DFT results

HSE run on tetragonal KRb₃Cl₈F₄ in I4/mmm, No. 139 finished: calculated band gap = 4.25 eV
HISS run on LaZnPS in R-3m, (11-20) surface, 8.6 Å film finished: calculated band gap = 2.50 eV